DFT results

Q: What does r²SCAN give for Rb₂CdSnTe₄ [I4̄2m]?
A: The bulk modulus is 17 GPa.

Task: estimate the EAM (force field) result for Ta₅W₄Mo [P4/mmm].
Answer: bulk modulus 237 GPa

Q: What does SevenNet-0 (machine-learned potential) give for Ca3Cd2Ge4 [C2/m]?
A: The bulk modulus is 43 GPa.

Q: What does GGA-PBEsol give for MnNi [Cmmm] (remark: doubtful)?
A: The bulk modulus is 169 GPa.

Q: What does GGA-PBEsol give for Ni₂Al₃ [I4/mmm]?
A: The bulk modulus is 150 GPa.

Task: estimate the PET-OMat-S (machine-learned potential) result for Zr₄WC₄ [I4/m].
Answer: bulk modulus 192 GPa

Task: estimate the r²SCAN result for Ti₄ZnCd [Pmmn].
Answer: bulk modulus 103 GPa

Q: What does GGA-PBEsol give for PtPd4Cu3 [Pmmm]?
A: The bulk modulus is 200 GPa.

Q: What does SevenNet-l3i5 (machine-learned potential) give for RuNi4Al5 [P4/mmm]?
A: The bulk modulus is 162 GPa.

Task: estimate the PET-OMat-S (machine-learned potential) result for TiTa₂Mo [P4/mmm].
Answer: bulk modulus 166 GPa

Q: What does PET-OMat-S (machine-learned potential) give for Ta2As2P [Cm]?
A: The bulk modulus is 116 GPa.

Q: What does MACE-MPA-0 (machine-learned potential) give for Mn₄Fe₃Al [Immm]?
A: The bulk modulus is 142 GPa.